Simulation summary

[r²SCAN] Ba3Ca2Ge3 [No. 121]: spin polarisation of the current, negative for the minority spin = 0.0 %, lowest plasma frequency of any direction = 0.42 eV, highest plasma frequency of any direction = 2.22 eV, resistivity times mean free path = 55.7 10⁻¹⁶ Ω m², resistivity times mean free path, along the best axis = 38.0 10⁻¹⁶ Ω m², resistivity times mean free path, along the worst axis = 831.8 10⁻¹⁶ Ω m²
[r2SCAN+rVV10] KCo2As2 [I4/mmm]: spin polarisation of the current, negative for the minority spin = 0.0 %, root-mean-square Fermi velocity = 4.60 10⁵ m/s, lowest plasma frequency of any direction = 1.52 eV, resistivity times mean free path = 23.0 10⁻¹⁶ Ω m², resistivity times mean free path, along the best axis = 16.6 10⁻¹⁶ Ω m², resistivity times mean free path, along the worst axis = 101.2 10⁻¹⁶ Ω m²
[r2SCAN+rVV10] Li2LaGeN2 [No. 11]: spin polarisation of the current, negative for the minority spin = 0.0 %, Fermi velocity = 7.69 10⁵ m/s, lowest plasma frequency of any direction = 0.37 eV, resistivity times mean free path = 46.2 10⁻¹⁶ Ω m², resistivity times mean free path, along the best axis = 15.9 10⁻¹⁶ Ω m², highest plasma frequency of any direction = 4.87 eV
[r2SCAN+rVV10] ordered Hf0.75Zr2.25O [No. 155]: spin polarisation of the current, negative for the minority spin = 0.0 %, root-mean-square Fermi velocity = 2.42 10⁵ m/s, lowest plasma frequency of any direction = 1.36 eV, resistivity times mean free path = 45.4 10⁻¹⁶ Ω m², resistivity times mean free path, along the best axis = 29.1 10⁻¹⁶ Ω m², resistivity times mean free path, along the worst axis = 63.1 10⁻¹⁶ Ω m²
[r²SCAN] La3Pt2 [No. 148]: spin polarisation of the current, negative for the minority spin = 0.0 %, lowest plasma frequency of any direction = 2.09 eV, highest plasma frequency of any direction = 2.14 eV, resistivity times mean free path = 27.9 10⁻¹⁶ Ω m², resistivity times mean free path, along the best axis = 26.7 10⁻¹⁶ Ω m², resistivity times mean free path, along the worst axis = 28.6 10⁻¹⁶ Ω m²
[r²SCAN] PaRu2Ga [No. 225]: spin polarisation of the current, negative for the minority spin = 0.0 %, lowest plasma frequency of any direction = 2.03 eV, highest plasma frequency of any direction = 2.03 eV, resistivity times mean free path = 44.2 10⁻¹⁶ Ω m², resistivity times mean free path, along the best axis = 44.2 10⁻¹⁶ Ω m², resistivity times mean free path, along the worst axis = 44.2 10⁻¹⁶ Ω m²
[r2SCAN+rVV10] PdNb2Se6 [No. 12]: spin polarisation of the current, negative for the minority spin = 0.0 %, root-mean-square Fermi velocity = 4.05 10⁵ m/s, lowest plasma frequency of any direction = 0.44 eV, resistivity times mean free path = 64.2 10⁻¹⁶ Ω m², resistivity times mean free path, along the best axis = 26.8 10⁻¹⁶ Ω m², resistivity times mean free path, along the worst axis = 803.9 10⁻¹⁶ Ω m²
[GGA-PBEsol] Ca3Ag2ZnPb3 [P-6m2]: spin polarisation of the current, negative for the minority spin = 0.0 %